amorphous InGaZnO4 cooled from the melt at 270 K/ps, O atom (of a hydroxyl; neighbours Ga at 1.93 Å (which has 4 O), Ga at 2.05 Å (5 O), In at 2.57 Å (5 O); H at 0.982 Å; 0.98 Å from the defect) at interstitial H (charge +1; as a hydroxyl; nearest metals Ga at 2.3 Å, Ga at 2.5 Å, In at 3.2 Å, Ga at 3.4 Å and In at 3.5 Å) | DFT (r2SCAN) (remark: not checked against measurements; a learned potential made the glass; includes a lasting rearrangement of the glass; without the cell's charged background, about 0.2 eV higher per unit of positive charge; with the core hole its sign may differ) | initial-state O 1s binding-energy shift (relative to its element's mean in the defect-free film) 1.66 eV | initial-state O 1s binding-energy shift (relative to the same atom without the defect) 1.25 eV